Formula & Space group & System & Method & Remark & ΔHf [eV/atom] \\
\hline
CaMg2Cu2 & I4/mmm & - & OFR2 & doubtful: it includes the strain energy of another functional's geometry & -0.06 \\
rhombohedral V₃NbTe₈ & R3̄m, #166 & 2D slab, 1L & r²SCAN+D3(BJ) & - & -0.34 \\
rhombohedral AlAu₄Mg₂Sr & R3̄m, #166 & - & r2SCAN & - & -0.60 \\
tetragonal Ni₂Zr₂Sb & P4/mbm, #127 & - & r2SCAN & - & -0.61 \\
tetragonal AgLaMgCa & P4mm, #99 & - & mBEEF & doubtful: it includes the strain energy of another functional's geometry & -0.22 \\
Ba6GaSb2 & P-62m & - & rVV10 & doubtful: it includes the strain energy of another functional's geometry & -0.69 \\
SrPd2Ga3 & P6/mmm & - & HSE06 & - & -0.73 \\
Au13Cu2 & P-1 & - & PBEsol & - & -0.01 \\
CdHg3S4 & P-43m & - & PET-MAD-S 1.6 (machine-learned potential) & - & -0.38 \\
monoclinic In₂AgCu₅Au & Cm, #8 & - & PBEsol & - & 0.00 \\
orthorhombic Bi₃SbSeTe₅ & Imm2, #44 & - & PBEsol & - & -0.07 \\
Os7Ru2As6 & R3 & - & LDA & doubtful: it includes the strain energy of another functional's geometry & 0.51 \\
Cs2K2NiO4 & Cm & - & r2SCAN & - & -1.22 \\
monoclinic ZrHfS₂Se₂ & P2₁/m, #11 & 2D slab, 1L & MS1 & doubtful: it includes the strain energy of another functional's geometry & -1.52 \\
cubic PbSr₃O₄ & Pm3̄m, #221 & - & SCAN & - & -2.57 \\
orthorhombic RhYMg & Pnma, #62 & - & r²SCAN+SOC & - & -0.67 \\
triclinic SnGaTi₂Ge₂ & P1, #1 & - & MACE-MPA-0 (machine-learned potential) & - & -0.35 \\
hexagonal Cr₃Nb₃Ta & P6mm, #183 & - & r2SCAN & - & 0.14 \\
rhombohedral GaYSe₂ & R3̄m, #166 & - & r2SCAN & - & -1.42 \\
tetragonal MoTa & P4mm, #99 & - & PBEsol & - & -0.16 \\
rhombohedral AgPdLaMg & R3m, #160 & - & HSE06 & doubtful: it includes the strain energy of another functional's geometry & -0.60 \\
monoclinic MgKSbBr₂Cl₄ & C2, #5 & - & HSE06 & - & -1.47 \\
orthorhombic Mo₃Nb₂Ta & Amm2, #38 & - & MS-B86bl & doubtful: it includes the strain energy of another functional's geometry & -0.10 \\
orthorhombic Hg₄CdTe₅ & Imm2, #44 & - & r2SCAN & - & -0.27 \\